First-principles data

gas-phase dissociative electron attachment e⁻ + SiEtCl3 → SiCl3 + C2H5⁻ by ωB97M-V//ωB97X-D3(BJ) (remark: not checked against measurements) -> thermodynamic energy threshold E_thr at 0 K 4.17 eV
electron-attachment-induced fragmentation of vapor-phase C₂F₅CN into CF₃CFCN⁻ and neutral F, parent molecule: pentafluoropropionitrile by r2SCAN-D4//ωB97X-D3(BJ) (remark: not checked against measurements) -> thermodynamic energy threshold E_thr at 0 K 1.81 eV
gas-phase dissociative electron attachment e⁻ + Co(EtCp)2 → Co(EtCp)⁻ + EtCp by B2GP-PLYP-D3(BJ)//ωB97X-D3(BJ) (remark: not checked against measurements) -> thermodynamic energy threshold E_thr at 0 K 3.05 eV
electron-attachment-induced fragmentation of vapor-phase RuBr₂(CO)₄ into RuBr(CO)₄⁻ and neutral Br by B2GP-PLYP-D3(BJ)//ωB97X-D3(BJ) (remark: not checked against measurements) -> thermodynamic energy threshold E_thr at 0 K -0.41 eV
gas-phase dissociative electron attachment e⁻ + MoCp2Cl → MoCp2⁻ + Cl by PBE0-D3(BJ)//ωB97X-D3(BJ) (remark: not checked against measurements) -> thermodynamic energy threshold E_thr at 0 K 2.97 eV
dissociative attachment process e + MoF₂(OH) → F⁻ + MoF(OH) in the gas phase by B2GP-PLYP-D3(BJ)//ωB97X-D3(BJ) (remark: not checked against measurements) -> thermodynamic energy threshold E_thr at 0 K 2.14 eV
gas-phase dissociative electron attachment e⁻ + Ru(PhEt)(dmbd) → Ru(PhEt)⁻ + dmbd, PhEt: ethylbenzene, dmbd: 2,3-dimethylbutadiene by r2SCAN-D4//ωB97X-D3(BJ) (remark: not checked against measurements) -> thermodynamic energy threshold E_thr at 0 K 3.13 eV
dissociative attachment of a free electron to an isolated BeS molecule producing Be and S⁻ by ωB97M-V//ωB97X-D3(BJ) (remark: not checked against measurements) -> thermodynamic energy threshold E_thr at 0 K 1.18 eV
dipolar dissociation (DD) channel e⁻ + MoSF₂ → F⁻ + [MoSF]⁺ + e⁻ (gas phase) by ωB97M-V//ωB97X-D3(BJ) (remark: not checked against measurements) -> thermodynamic energy threshold E_thr at 0 K 10.42 eV
gas-phase dissociative ionization e⁻ + GeCl3(NEtMe) → GeCl3⁺ + NEtMe + 2 e⁻ by ωB97M-V//ωB97X-D3(BJ) (remark: not checked against measurements) -> thermodynamic energy threshold E_thr at 0 K 11.52 eV
dissociative attachment process e + SiFBrI → F⁻ + SiBrI in the gas phase by r2SCAN-D4//ωB97X-D3(BJ) (remark: not checked against measurements) -> thermodynamic energy threshold E_thr at 0 K 1.61 eV
the gas-phase dissociative electron attachment e⁻ + ZrF2(OH)2 → ZrF2(OH) + OH⁻ by ωB97M-V//ωB97X-D3(BJ) (remark: not checked against measurements) -> thermodynamic energy threshold E_thr at 0 K 3.78 eV
gas-phase dissociative electron attachment e⁻ + GeMe3(NH2) → GeMe3⁻ + NH2 by PBE0-D3(BJ)//ωB97X-D3(BJ) (remark: not checked against measurements) -> thermodynamic energy threshold E_thr at 0 K 2.56 eV
the gas-phase dissociative ionization e⁻ + GeH2(NH3) → GeH(NH3)⁺ + H + 2 e⁻ by PBE0-D3(BJ)//ωB97X-D3(BJ) (remark: not checked against measurements) -> thermodynamic energy threshold E_thr at 0 K 9.26 eV
dissociative electron ionisation of an isolated RuF(CO)₂ molecule giving neutral Ru(CO)₂, F⁺ and 2 outgoing electrons by r2SCAN-D4//ωB97X-D3(BJ) (remark: not checked against measurements) -> thermodynamic energy threshold E_thr at 0 K 22.52 eV
the gas-phase dissociative electron attachment e⁻ + BEtCl → BEt + Cl⁻ by ωB97M-V//ωB97X-D3(BJ) (remark: not checked against measurements) -> thermodynamic energy threshold E_thr at 0 K 0.46 eV